DFT results

rhombohedral NbZrBSi(11$\bar{2}$0) surface [R3m], 3.4 Å film / PBE / surface energy: 2.08 J/m2
LaAgSb2 [P4/nmm], (100) surface, 6.6 Å film / PBEsol / surface energy: 1.05 J/m2
orthorhombic CuAgS(010) surface [Cmcm], 10.3 Å film / PET-OMAD-S+D3(BJ) (machine-learned potential) / surface energy: 0.86 J/m2
TiSnS4 [Imma], (110) surface, 5.1 Å film / PBE+rVV10L (remark: doubtful: it includes the strain energy of another functional's geometry) / surface energy: 0.40 J/m2
hexagonal Ni$_2$La$_2$I(11$\bar{2}$0) surface [P$\bar{6}$m2], 8.1 Å film / LDA / surface energy: 1.14 J/m2
InGa2AsSb2 [P3m1], (11-20) surface, 4.3 Å film / SevenNet-0 (machine-learned potential) / surface energy: 0.31 J/m2
AgNiAl [I4mm], (110) surface, 10.6 Å film / r2SCAN (remark: doubtful: it includes the strain energy of another functional's geometry) / surface energy: 1.44 J/m2
orthorhombic Sr$_3$As$_4$(010) surface [Fdd2], 8.9 Å film / r2SCAN / surface energy: 0.55 J/m2
wurtzite InN [P63mc], (11-20) surface, 7.1 Å film / MACE-MPA-0 (machine-learned potential) / surface energy: 1.29 J/m2
TiO2 [Pnma], (001) surface, 4.5 Å film / PBEsol / surface energy: 0.80 J/m2; vs experimental value: TiO2 (rutile, P42/mnm): mean surface energy = 2.2 J/m² (surface enthalpy)
tetragonal CoTa$_2$(101) surface [I4/mcm], 9.7 Å film / LDA (remark: doubtful: it includes the strain energy of another functional's geometry) / surface energy: 3.17 J/m2
TiRuGe [P4/nmm], (001) surface, 18.2 Å film / PBEsol / surface energy: 1.04 J/m2